{"formula": "GaIn5P4Sb2", "sg": "Pmm2", "case": "+0.8% biaxial strain in the (010) plane", "xc": "PBEsol", "E_strain [meV per atom]": 1.006, "average in-plane stress (tensile positive) [GPa]": 0.790}
{"formula": "IrRuO4", "sg": "Pmn21", "case": "-1.2% biaxial strain in the (001) plane", "xc": "LDA", "E_strain [meV per atom]": 2.908, "average in-plane stress (tensile positive) [GPa]": -3.902}
{"formula": "Al2MoTi3", "sg": "P-3m1", "case": "+1.5% uniaxial strain along [0001]", "xc": "r2SCAN", "E_strain [meV per atom]": 2.526, "uniaxial stress (+ tensile, − compressive) [GPa]": 3.666}
{"formula": "Cu3Ag", "sg": "C2/m", "case": "+2.4% biaxial strain in the (001) plane, other dimensions held", "xc": "EAM (force field)", "E_strain [meV per atom]": 14.54, "average in-plane stress (tensile positive) [GPa]": 6.795}
{"formula": "SnZnAg2STe3", "sg": "Cm", "case": "+1% biaxial strain in the (001) plane", "xc": "PBEsol", "E_strain [meV per atom]": 0.758, "average in-plane stress (tensile positive) [GPa]": 0.435}
{"formula": "KYbBr3", "sg": "Pm-3m", "case": "+1.5% biaxial strain in the (111) plane, other dimensions held", "xc": "MACE-MPA-0 (machine-learned potential)", "E_strain [meV per atom]": 2.378, "average in-plane stress (tensile positive) [GPa]": 0.666}
{"formula": "Au", "sg": "Fm-3m", "case": "+0.75% biaxial strain in the (111) plane", "xc": "PBEsol", "remark": "doubtful", "E_strain [meV per atom]": 0.355}
{"formula": "hexagonal Re2U", "case": "+3% uniaxial strain along [0001], other dimensions held", "xc": "MACE-MPA-0 (machine-learned potential)", "E_strain [meV per atom]": 16.72, "uniaxial stress (+ tensile, − compressive) [GPa]": 9.204}
{"formula": "kawazulite (Bi2Te2Se)", "case": "+3% uniaxial strain along [11-20]", "xc": "optB86b-vdW", "E_strain [meV per atom]": 4.394, "uniaxial stress (+ tensile, − compressive) [GPa]": 1.414}
{"formula": "Al4FeMn3", "sg": "P4/mmm", "case": "-3% uniaxial strain along [001]", "xc": "PET-OMat-S (machine-learned potential)", "remark": "doubtful: it relaxed to a cell whose proportions differ from the given one's by over 8%", "E_strain [meV per atom]": 1.456, "uniaxial stress (+ tensile, − compressive) [GPa]": -0.947}
{"formula": "Ti3Re8Al", "sg": "P3m1", "case": "-3% biaxial strain in the (0001) plane", "xc": "r2SCAN", "E_strain [meV per atom]": 41.14, "average in-plane stress (tensile positive) [GPa]": -14.35}
{"formula": "PdPt3Si4", "sg": "P-1", "case": "-3% uniaxial strain along [100]", "xc": "SevenNet-0 (machine-learned potential)", "E_strain [meV per atom]": 3.903, "uniaxial stress (+ tensile, − compressive) [GPa]": -2.797}
{"formula": "Sc3TiSn2N2", "sg": "P3m1", "case": "-1.6% biaxial strain in the (0001) plane", "xc": "SevenNet-l3i5 (machine-learned potential)", "E_strain [meV per atom]": 5.672, "average in-plane stress (tensile positive) [GPa]": -3.464}
{"formula": "Mg4Ca4Si3Ge", "sg": "I4mm", "case": "+1.5% biaxial strain in the (001) plane, other dimensions held", "xc": "PET-MAD-S 1.6 (machine-learned potential)", "E_strain [meV per atom]": 3.832, "average in-plane stress (tensile positive) [GPa]": 1.698}
{"formula": "Ag2Te2Se", "sg": "C2/m", "case": "-3% biaxial strain in the (001) plane", "xc": "PBEsol", "remark": "doubtful", "E_strain [meV per atom]": 6.078}
{"formula": "Ag2SrSeTe", "sg": "P3m1", "case": "-3% biaxial strain in the (10-10) plane", "xc": "PET-OMAD-S (machine-learned potential)", "E_strain [meV per atom]": 10.88, "average in-plane stress (tensile positive) [GPa]": -2.263}
{"formula": "Rb4Te3Se", "sg": "Pm", "case": "+3% biaxial strain in the (001) plane", "xc": "PET-OMAD-S+D3(BJ) (machine-learned potential)", "E_strain [meV per atom]": 6.465, "average in-plane stress (tensile positive) [GPa]": 0.912}
{"formula": "Al2CuS3I", "sg": "Cm", "case": "+4.5% uniaxial strain along [100]", "xc": "r2SCAN", "E_strain [meV per atom]": 11.05, "uniaxial stress (+ tensile, − compressive) [GPa]": 3.475}
{"formula": "C6H14AgN4O12", "sg": "P-1", "case": "+2% biaxial strain in the (001) plane", "xc": "r²SCAN+D3(BJ)", "E_strain [meV per atom]": 0.962, "average in-plane stress (tensile positive) [GPa]": 0.847}
{"formula": "GaIn3As2Sb2", "sg": "Amm2", "case": "+2% biaxial strain in the (010) plane", "xc": "r2SCAN", "E_strain [meV per atom]": 7.236, "average in-plane stress (tensile positive) [GPa]": 1.899}
{"formula": "Cd2OTe", "sg": "I-42d", "case": "+1.5% biaxial strain in the (100) plane, other dimensions held", "xc": "PET-OMAD-S (machine-learned potential)", "E_strain [meV per atom]": 4.224, "average in-plane stress (tensile positive) [GPa]": 1.888}
{"formula": "Ga3Co2Fe", "sg": "P4/mmm", "case": "+1% biaxial strain in the (001) plane", "xc": "PBEsol", "remark": "doubtful", "E_strain [meV per atom]": 1.919}
{"formula": "Hg3ZnS2Se2", "sg": "Cmm2", "case": "-3% uniaxial strain along [100]", "xc": "mBEEF", "E_strain [meV per atom]": 6.369, "uniaxial stress (+ tensile, − compressive) [GPa]": -2.268}
{"formula": "CdO", "sg": "Fm-3m", "case": "-0.8% biaxial strain in the (001) plane", "xc": "SevenNet-l3i5 (machine-learned potential)", "E_strain [meV per atom]": 0.935, "average in-plane stress (tensile positive) [GPa]": -1.396}